[time-dependent r2SCAN] V4S7 in #147: main EELS peak energy (TDDFT) = 22.5 eV